GGA-PBEsol predicts that a neutral arsenic vacancy (site 2 of 5) in In₃Ga₃As₅Sb [P3m1] (supercell of 48 atoms) (remark: doubtful: the moment doesn't fit the electron count, so bands are partly filled on this k-mesh) has a net spin moment of the cell of 0.556 μB and a largest spin moment on one atom of 0.056 μB.
GLLB-SC gives WMoSe₂Te₂ [Cm] (remark: doubtful) a hole mass (harmonic mean over directions) of 1.576 m_e.